DFT results

The point defect Al_i in alpha-Al2O3 (No. 167) (net spin 0 μB at charge +1 and 1 μB at charge 0, in a metastable form at charge +1) was studied in HISS (remark: a lower electronic state was found; from an extrapolated curve; such barriers missed their lab check, and real ones can be far lower), where its electron capture barrier Eb (classical, CCD, initial charge state q = +1) equals 0.12 eV and its Marcus barrier height for electron trapping at the defect with charge +1 equals 0.09 eV.
An added S atom (bonded to 3 O at 1.48 to 1.54 Å and 1 In at 2.57 Å; 0.9 Å into the amorphous InGaZnO4 from the interface) at an O vacancy with added S (charge +6; 0.9 Å into the amorphous InGaZnO4 from the interface) in a stack of amorphous Al2O3 film on amorphous InGaZnO4 was studied in PBEsol ΔSCF on HSE06 geometries (remark: atoms' shifts narrowly missed their lab check; one small model of the interface; includes a wider rearrangement of the stack; an unsure alignment; atoms move off their sites), where its S 2p3/2 core level to amorphous InGaZnO4 VBM energy separation (calibrated to one measured peak) equals 167.40 eV.
wurtzite-structure ZnO with 1 of its Zn atoms replaced by Be, 16 formula units per cell (stress-free, space group Pm) was studied in r2SCAN+rVV10 (remark: not checked against measurements; the wurtzite cell's phonons weren't tested), where its average length of the bonds to zinc equals 1.967 Å, its effective coordination number of Zn equals 4, its average length of the bonds to beryllium equals 1.695 Å and its effective coordination number of Be equals 4.
The ligand transfer F* + AlF(CH3)2 → CH3* + AlF2(CH3), which hands CH3 to a top Si atom (originally bonded to 3 O and 1 F) on α-cristobalite SiO2(101), θ(F) = 4.9 nm⁻² (1.63 nm² cell) was studied in transition-state theory on RPBE//r2SCAN+rVV10 (remark: r2SCAN+rVV10 missed its lab check on barriers; a higher saddle may lie on the way), where its log10 of the rate in s⁻¹ at which a free site reacts over the barrier with the gas at 1 Torr, 150 °C equals -13.8, its log10 of the rate in s⁻¹ at which a free site reacts over the barrier with the gas at 1 Torr, 250 °C equals -11.2 and its log10 of the rate in s⁻¹ at which a free site reacts over the barrier with the gas at 1 Torr, 350 °C equals -9.5.
Within PBEsol ΔSCF on r2SCAN+rVV10 geometries, a surface O atom (bonded to Ga, and to Hf of the adsorbate; 0.5 Å below the adsorbate-free surface's top heavy atom) beside the adsorbed product of the step O-Hf(NMe2)3* + H2O → O-Hf(NMe2)2(OH)* + HNMe2 (earlier: Hf(NMe2)4 binds at O-H and loses NMe2 as HNMe2) on amorphous InGaZnO4 with 6.9 OH groups/nm² (coverage 0.86 per nm²) (remark: its lab check passed, but had no case like this; one small patch, and a learned potential made the glass; the surface is metastable, as it has a lower form; the product may have lower forms) is found to have an O 1s binding energy (referenced to the vacuum level of the adsorbate-free surface, calibrated to one measured line) of 535.16 eV and an O 1s core-level shift with respect to the substrate line of 0.51 eV.
Within DFT (PBEsol), a single Ti adatom on Cu(100) under 3% of biaxial compression (remark: not checked against measurements) is found to have a lowest hopping diffusion barrier of 0.498 eV.
SiCl4* dissociation into SiCl3* and Cl* on Si-terminated Mo3Si(110) with 11.8 preadsorbed N atoms per nm² (1.35 nm² cell) was studied in harmonic transition-state theory on rev-vdW-DF2 (remark: this method missed its lab check on clean surfaces' barriers; the surface itself rearranges; the layer rearranges into a lower form than its reference; the layer has a lower arrangement that the search missed; counts from the reactant's rearranged layer; may include a further rebuilding of the surface), where its base-10 logarithm of the forward reaction rate constant in s⁻¹ at 200 °C equals 7.9, its base-10 logarithm of the forward reaction rate constant in s⁻¹ at 300 °C equals 8.6 and its base-10 logarithm of the forward reaction rate constant in s⁻¹ at 400 °C equals 9.1.
Within r2SCAN meta-GGA, an O atom (bonded to 1 In, 2 Ga and 1 Zn; 2.82 Å from the defect) at interstitial H (charge -1; as H on metal; nearest metals In at 1.9 Å, In at 2.1 Å, Ga at 2.8 Å, In at 3.0 Å and Ga at 3.0 Å) in amorphous 1:4:1 indium-gallium-zinc oxide (remark: such values missed their lab check; a learned potential made the glass; usually not the lowest form at this charge; the sign means little, as η is near 1) is found to have a ¹⁷O quadrupole coupling constant (C_Q) of -3.16 MHz and an electric-field-gradient (EFG) asymmetry η of 0.93.
An O atom (bonded to 1 In and 3 Zn; 3.80 Å from the defect) at interstitial H (charge +1; as a hydroxyl; nearest metals Zn at 2.3 Å, Zn at 2.4 Å, Zn at 2.8 Å, Zn at 2.8 Å and Zn at 2.8 Å) in In-Zn-O in the amorphous phase (In:Zn at. ratio 1:5) was studied in LAK on r2SCAN geometries (remark: such values missed their lab check; a learned potential made the glass), where its ¹⁷O quadrupole coupling constant (C_Q) equals -4.35 MHz.
Within ωB97M-V//ωB97X-D3(BJ), the gas-phase protolysis NiCp2 + CH3CH2OH → Ni(CH3CH2O)Cp + CpH (remark: this method missed its lab check on activation energies; the saddle lies below the separated products) is found to have a transition-state enthalpy relative to the separated reactants at 298 K for the triplet pathway of 92.1 kJ mol⁻¹.
Within HSE06 + one-dimensional multiphonon theory, a nearest-neighbor Y_Zr–H_i pair in hafnium zirconium oxide HfZrO4 (No. 7) (net spin 1 μB at charge -1 and 0 μB at charge -2, in a metastable form at charge -1) (remark: one charge is never the lowest (negative U); from an extrapolated curve; such values missed their lab check badly, and real capture can be far faster) is found to have an electron trapping cross-section at 300 K, direct multiphonon mechanism, trap charge -1 before capture of 3e-18 cm², an electron trapping cross-section at 150 K, direct multiphonon mechanism, trap charge -1 before capture of 5.1e-19 cm², an electron trapping cross-section at 450 K, direct multiphonon mechanism, trap charge -1 before capture of 6.6e-18 cm², a direct multiphonon rate coefficient for electron capture at T = 300 K into the defect with initial charge q = -1 of 2.6e-11 cm³/s and an activation energy of the electron capture cross-section near 300 K, charge state -1 of 0.06 eV.
Within r2SCAN+rVV10 on r2SCAN geometries, interstitially incorporated Ni in amorphous GeO2 (charge 0, mean over cells' lowest sites) (remark: not checked against measurements; a learned potential made the glass) is found to have an insertion energy relative to bulk Ni of 0.76 eV and a dissolution energy with respect to a free Ni atom of -4.09 eV.
an extra Ge atom in amorphous Ru72B28 (relaxed from the largest voids, mean over sites) was studied in r2SCAN meta-GGA (remark: not checked against measurements; a learned potential made the glass; some hops end in hardly any well), where its solution energy at the easiest hop's saddle against bulk Ge equals 2.08 eV.
Ti(N(CH3)2)4 adsorbed on Si-terminated C54-TiSi2(111) precovered with 3.9 N(CH3)2 per nm² (1.82 nm² cell) was studied in RPBE//rev-vdW-DF2 (remark: the same calculation in rev-vdW-DF2 missed its lab check on clean surfaces; the search may have missed a lower arrangement of the layer), where its E_ads (negative if bound) equals 0.42 eV.
Within r2SCAN with half a core hole, an O atom (neighbours Ga at 1.85 Å (which has 5 O), Ga at 2.05 Å (5 O), In at 2.18 Å (6 O), In at 2.29 Å (7 O)) in In-Ga-O in the amorphous phase (In:Ga at. ratio 2:1) (defect-free, quenched sample 4, 1 eV broadening, energy scale calibrated to ZnO's measured peak) (remark: such values missed their lab check; a learned potential made the glass) is found to have an O K-edge XANES onset energy at σ = 0.25 Mb of 532.10 eV, an E_centroid (O K-edge XAS, 528–548 eV) of 538.85 eV, a X-ray absorption peak energy Ep (O K edge, 1st of 3 peaks) of 533.6 eV, an E_peak (O K-edge XAS, 2nd of 3 peaks) of 538.5 eV and an energy position of peak 3 of 3 in the O K-edge absorption spectrum of 540.1 eV.
Within PBEsol ΔSCF on r2SCAN+rVV10 geometries, an O atom (in C12H10Co2O6; bonded to C, and to 2 Mo of the surface) of reacted dicobalt hexacarbonyl tert-butylacetylene (rearranged) on Mo(110)-(2×1)-O (θ = 1/2, 3-fold hollow sites) (coverage 0.55 per nm²) (remark: not checked against measurements; other products may be lower) is found to have a ΔEB(O 1s) + Φ(adsorbate-free surface), relative to gaseous Co2(CO)6(HC≡CtBu), O bonded to C of -2.66 eV.